DFT results

Task: estimate the BEEF-vdW on rev-vdW-DF2 geometries result for an ordered monolayer of the phosphonic acid C6H2F5O3P (R-PO(OH)2 → RPO3H* + ½ H2, R = pentafluorophenyl) on pristine Ag(111) (molecular coverage 3.97 nm⁻², 2 per periodic cell) (remark: not checked against measurements).
Answer: monolayer formation energy per molecule from the uncoated substrate and the vapor (negative values favorable) -1.13 eV and bare-surface work function Φ0 4.67 eV